Simulation summary

With r2SCAN meta-GGA, we obtain for HfZrPd2 (Pmc21) an EFG tensor eigenvalue Vzz for Hf of 14.9 ×10²¹ V/m², an electric field gradient asymmetry η at the hafnium nucleus of 0.98, an absolute value of the nuclear quadrupole coupling constant of hafnium of 1210 MHz, a highest Hf NQR frequency of 233 MHz, an EFG tensor eigenvalue Vzz for Zr of 6.68 ×10²¹ V/m² and an electric field gradient asymmetry η at the zirconium nucleus of 0.66. Calculations on SmIrSb (Pnma) with r2SCAN meta-GGA yield an EFG tensor eigenvalue Vzz for Sb of 6.46 ×10²¹ V/m², an electric field gradient asymmetry η at the antimony nucleus of 0.21, an absolute value of the nuclear quadrupole coupling constant of antimony of 84.8 MHz and a highest Sb NQR frequency of 25.2 MHz. With r2SCAN+rVV10, we obtain for TlSrNbS4 (P21/m) an EFG tensor eigenvalue Vzz for Nb of -4.00 ×10²¹ V/m², an electric field gradient asymmetry η at the niobium nucleus of 0.58, an absolute value of the nuclear quadrupole coupling constant of niobium of 30.9 MHz and a highest Nb NQR frequency of 5.01 MHz. With r2SCAN+rVV10, we obtain for W2MoTe2Se4 (P3m1) an EFG tensor eigenvalue Vzz for Mo of -3.36 ×10²¹ V/m², an electric field gradient asymmetry η at the molybdenum nucleus of 0.00, an absolute value of the nuclear quadrupole coupling constant of molybdenum of 1.79 MHz and a highest Mo NQR frequency of 0.537 MHz. With r2SCAN meta-GGA, we obtain for ThRh2 (P63/mmc) an EFG tensor eigenvalue Vzz for Th of -28.8 ×10²¹ V/m², an electric field gradient asymmetry η at the thorium nucleus of 0.00, an absolute value of the nuclear quadrupole coupling constant of thorium of 2165 MHz and a highest Th NQR frequency of 649 MHz. Calculations on Ba2YSe3 (P-3m1) with r2SCAN+rVV10 yield an EFG tensor eigenvalue Vzz for Ba of -4.42 ×10²¹ V/m², an electric field gradient asymmetry η at the barium nucleus of 0.00, an absolute value of the nuclear quadrupole coupling constant of barium of 25.2 MHz, a highest Ba NQR frequency of 12.6 MHz, an EFG tensor eigenvalue Vzz for Y of 1.51 ×10²¹ V/m² and an electric field gradient asymmetry η at the yttrium nucleus of 0.00. With r2SCAN meta-GGA, we obtain for Sc3RhGa2AlGe2 (Amm2) an EFG tensor eigenvalue Vzz for Rh of -3.39 ×10²¹ V/m², an electric field gradient asymmetry η at the rhodium nucleus of 0.68, an EFG tensor eigenvalue Vzz for Ga of -8.26 ×10²¹ V/m², an electric field gradient asymmetry η at the gallium nucleus of 0.45, an absolute value of the nuclear quadrupole coupling constant of gallium of 34.2 MHz and a highest Ga NQR frequency of 17.6 MHz. With r2SCAN+rVV10, we obtain for AgTe2S (Cm) an EFG tensor eigenvalue Vzz for Ag of 4.86 ×10²¹ V/m², an electric field gradient asymmetry η at the silver nucleus of 0.11, an EFG tensor eigenvalue Vzz for S of 11.3 ×10²¹ V/m², an electric field gradient asymmetry η at the sulfur nucleus of 0.14, an absolute value of the nuclear quadrupole coupling constant of sulfur of 18.9 MHz and a highest S NQR frequency of 9.50 MHz.